Simulation summary

a-Al₂O₃ (7.2 OH/nm²), C atom (bonded to H and 2 C) of intact adsorbed 2,2,6,6-tetramethyl-3,5-heptanedione (enol), at a coverage of 0.45/nm² by r2SCAN on r2SCAN+rVV10 geometries (remark: one small patch, and a learned potential made the glass; the surface is metastable, as it has a lower form) → net Bader charge of the carbon atom in the ground state 0.02 e, net Bader charge of the core-ionized carbon atom, core-hole charge included -1.28 e, Bader electrons gained by the adsorbate upon core-hole creation (overestimates the charge transfer) 0.09
bare Cu(111), C atom (in a molecule with no bond to the surface; bonded to 3 H and C; one of 3 alike) of intact adsorbed NEt3, coverage 1.14 per nm² by r2SCAN on r2SCAN+rVV10 geometries (remark: the hole is probably overscreened in this small cell; a charge-transfer final state, so the main line may lie higher) → net Bader charge of the core-ionized carbon atom, core-hole charge included -1.12 e, Bader electrons gained by the adsorbate upon core-hole creation (overestimates the charge transfer) 0.40
bare Co(0001), C atom (in CO; bonded to O, and to 3 Co of the surface; one of 2 alike) of the adsorbed product of the step W(CO)5* → W(CO)4* + CO* (earlier: W(CO)6 dissociates at its bond to CO), coverage 1.19 per nm² by r2SCAN on r2SCAN+rVV10 geometries (remark: the product may have lower forms) → net Bader charge of the carbon atom in the ground state 0.65 e, net Bader charge of the core-ionized carbon atom, core-hole charge included -0.01 e, ground-state local spin moment of C -0.04 μ_B, local spin magnetic moment on C in the core-hole state -0.11 μ_B, Bader electrons gained by the adsorbate upon core-hole creation (overestimates the charge transfer) 1.13, spread of initial-state C 1s binding-energy shifts over like sites (maximum minus minimum) 0.06 eV
dimerized (100) face of Si₀.₅Ge₀.₅, each dimer carrying OH on its silicon atom and H on its germanium atom, with the OH groups zigzagging from side to side along the row, C atom (in C2H5; bonded to 3 H and C) of reacted ZnEt2 (split into C2H5Zn (on Ge and O) and C2H5 (on Si)), at a coverage of 0.82/nm² by r2SCAN on r2SCAN+rVV10 geometries (remark: one random arrangement of the alloy; other products may be lower) → net Bader charge of the carbon atom in the ground state 0.04 e, net Bader charge of the core-ionized carbon atom, core-hole charge included -1.10 e, Bader electrons gained by the adsorbate upon core-hole creation (overestimates the charge transfer) 0.16
(0001) surface of β-Si₃N₄ with NH₂ and NH coverages of 6.0 and 6.0 nm⁻², C atom (in a molecule with no bond to the surface; bonded to 2 H, N and C; one of 4 alike) of intact adsorbed Zr(NEtMe)4, at a coverage of 0.67/nm² by r2SCAN on r2SCAN+rVV10 geometries → net Bader charge of the carbon atom in the ground state 0.38 e, net Bader charge of the core-ionized carbon atom, core-hole charge included -0.74 e, Bader electrons gained by the adsorbate upon core-hole creation (overestimates the charge transfer) 0.05, spread of initial-state C 1s binding-energy shifts over like sites (maximum minus minimum) 0.16 eV
aminated monoclinic HfO₂(001) with 3.8 × 10¹⁴ cm⁻² bridging NH₂ and 3.8 × 10¹⁴ cm⁻² bridging OH, C atom (bonded to H and 2 C) of intact adsorbed acetylacetone (enol), at a coverage of 0.95/nm² by r2SCAN on r2SCAN+rVV10 geometries (remark: the surface is metastable, as it has a lower form; at best metastable, as a reacted form is lower) → net Bader charge of the carbon atom in the ground state 0.12 e, net Bader charge of the core-ionized carbon atom, core-hole charge included -1.26 e, Bader electrons gained by the adsorbate upon core-hole creation (overestimates the charge transfer) 0.11
clean (100) surface of germanium with p(2×2) ordering of buckled dimers, C atom (in C9H17N2Zr; bonded to H, 2 C and Zr; one of 5 alike) of the adsorbed product of the step ZrCp(NMe2)3 → Zr(C5H5)(NMe2)2* + NMe2*, at a coverage of 0.78/nm² by r2SCAN on r2SCAN+rVV10 geometries (remark: the product may have lower forms; less sure, as electrons probably drifted into a level that the hole pulls down) → net Bader charge of the core-ionized carbon atom, core-hole charge included -1.28 e, Bader electrons gained by the adsorbate upon core-hole creation (overestimates the charge transfer) 0.32
clean c-TaN(100) with a distorted structure, C atom (bonded to 3 H and N; C-N 1.45 Å) of intact adsorbed Sn(NMe2)4, at a coverage of 0.65/nm² by r2SCAN on r2SCAN+rVV10 geometries (remark: the thin slab distorts; the surface is metastable, as it has a lower form; at best metastable, as a reacted form is lower; the hole is probably overscreened in this small cell; a charge-transfer final state, so the main line may lie higher) → net Bader charge of the core-ionized carbon atom, core-hole charge included -0.80 e, Bader electrons gained by the adsorbate upon core-hole creation (overestimates the charge transfer) 0.75